First-principles data

[r2SCAN] P42/mnm SnO₂ with [Mo_Sn] = 1.1×10²¹ cm⁻³ (4.17% of Sn sites), periodic array of neutral dopants, at the undoped r2SCAN lattice, no spin-orbit coupling (remark: not checked against measurements; dopant states pin the Fermi level, so the carrier count is an estimate): calculated mean energy of the majority-spin Mo d level in the gap (above the valence band edge) = 1.27 eV, calculated bottom of the majority-spin Mo d level in the gap (above the valence band edge) = 1.26 eV, calculated top of the majority-spin Mo d level in the gap (above the valence band edge) = 1.27 eV, filling of the majority-spin Mo d level in the gap = 100 %, share on Mo of the majority-spin Mo d level in the gap = 76 %